DFT results

crystal & symmetry & system & expt. & theory & remark & surface energy [J/m2] \\
\hline
NbSiC$_2$ (11$\bar{2}$0) surface & P3m1 & film 4.8 angstroms in thickness & - & PET-OMat-S (machine-learned potential) & - & 1.8 \\
L10 AuCu & P4/mmm & (110) surface, 8.1 Å film & - & PET-OMAD-S (machine-learned potential) & - & 1.4 \\
HfAuGa & P-6m2 & (11-20) surface, 6.7 Å film & - & GGA-PBE & - & 1.5 \\
dhcp lanthanum metal (0001) surface & - & film 9.1 angstroms in thickness & - & AM05 & - & 0.9 \\
Cu$_2$MnSn (001) surface & Cmcm & film 6.5 angstroms in thickness & - & GGA-PBEsol & - & 1.2 \\
Ge & P63/mmc & (0001) surface, 17.4 Å film & Ge (Fd-3m): surface energy 1.06 J/m² ({111} implied) & GGA-PBEsol & doubtful & 0.4 \\
MnNi2Ge2 & Cmcm & (001) surface, 9.6 Å film & - & GGA-PBE & doubtful: it includes the strain energy of another functional's geometry & 0.6 \\
In$_2$AlP$_3$ (11$\bar{2}$0) surface & P3m1 & film 4.1 angstroms in thickness & - & PET-OMat-S (machine-learned potential) & - & 0.5 \\